formula	space group	system	theory	remark	highest phonon wavenumber at q = 0 (without LO–TO splitting) [cm-1]
Pb4SSe2Te	P4/mmm	+1% biaxial strain in the (001) plane, other dimensions held	GFN1-xTB (tight binding)	without LO-TO splitting	247